First-principles data

Nb9SeS8 in No. 9, middle pair; DFT-PBEsol; density of states within about 0.4 eV of the Fermi energy 0.589 states/eV per atom; binding energy E_b of the defect pair (negative for attraction) 0.035 eV
BaCaZn2Sn2 in No. 164; r2SCAN+SOC; density of states within about 0.4 eV of the Fermi energy 0.201 states/eV per atom
LaAuZn2In (100) in No. 119, 4.4 Å film; DFT-PBEsol; work function 3.96 eV
HoOF in R-3m, (10-11) surface, 9.7 Å film; DFT-PBEsol; specific surface energy 1.34 J/m^2
ScIn3Ga4O12 in No. 12; DFT-HSE06; mean In–neighbor distance (6 nearest neighbors) 2.183 Å; mean Sc–neighbor distance (6 nearest neighbors) 2.144 Å
rock-salt ScN in Fm-3m, neutral N vacancy, 32-atom cell, Sc-rich; DFT-PBEsol; E_f -0.62 eV
Y2Sc2Sb3Te in No. 65; DFT-PBEsol; density of states within about 0.4 eV of the Fermi energy 0.344 states/eV per atom; enthalpy of mixing ΔH_mix from the Cmmm end members Sc4Sb3Te and Y4Sb3Te 33.68 meV atom⁻¹
TiW4 (101) in No. 87, 8.6 Å film; r2SCAN+SOC; specific surface energy 3.66 J/m^2
LaAuOS in No. 67, neutral La vacancy, 32-atom cell, from the pure elements; DFT-r2SCAN; E_f 10.86 eV
Ru6RhAl7 in P4/mmm; DFT-HSE06; enthalpy of formation -0.91 eV per atom
Ta6CrGa in No. 200; DFT-PBEsol; density of states within about 0.4 eV of the Fermi energy 0.796 states/eV per atom; spin polarisation near the Fermi level -10.93 %; arithmetic mean of the Voigt and Reuss shear moduli 94.07 GPa; Hill-averaged Young's modulus 244.2 GPa; elastic modulus C11 374.4 GPa; elastic modulus C12 114.5 GPa
InTiO2 in No. 12; DFT-HSE06; calculated band-gap energy 0.00 eV